Ga3As2Sb (Pmn2_1, no. 31) by r2SCAN meta-GGA => softest optical mode frequency at q = 0 (negative if unstable) 51.07 cm-1, directionally averaged lattice thermal conductivity κL at 300 K 20.58 W m-1 K-1, lattice thermal conductivity (κxx + κyy + κzz)/3 at 300 K with one isotope per element 20.97 W m-1 K-1